Calculated properties

Si, substitutional Au atom complexed with the Cr interstitial (Au_Si–Crᵢ), charge -1, spin 2, about Cs symmetry, nucleus: Si with 4 Si at 2.32 to 2.42 Å and 1 Cr at 2.51 Å, 2.51 Å from the atom with the most spin
functional: PBEsol on HSE06 geometries
remark: not a gapped ground state in this method; sensitive to the k-mesh; the isotropic part lacks core polarization
²⁹Si Fermi contact term: 5.95 MHz
²⁹Si anisotropic hyperfine parameter b (with A∥ = a + 2b): 1.29 MHz

4H-SiC (P6₃mc, No. 186), B incorporated on the Si sublattice complexed with Sc incorporated on the Si sublattice (BSi–ScSi), 4H polytype, charge -1, spin 1/2, on the hexagonal site of Si and the quasi-cubic site of Si, about Cs symmetry, nucleus: Si with 4 C at 1.87 to 1.89 Å, 4.53 Å from the atom with the most spin, mean of 2 alike
functional: r²SCAN on HSE06 geometries
remark: the isotropic part lacks core polarization
²⁹Si Fermi contact term: -9.92 MHz
²⁹Si anisotropic hyperfine parameter b (with A∥ = a + 2b): -2.11 MHz